{"formula": "Ca3Au4Zn2In2", "sg": "P-3m1", "case": "neutral Au_i, 33-atom cell", "xc": "HSE06", "N(E) within ~0.4 eV of E_F [states/eV per atom]": 0.361}
{"formula": "InAl4AsSb4", "sg": "R3m", "xc": "HISS", "calculated direct gap E_g,dir [eV]": 0.821, "hole effective mass (harmonic mean over directions) [m_0]": 0.216}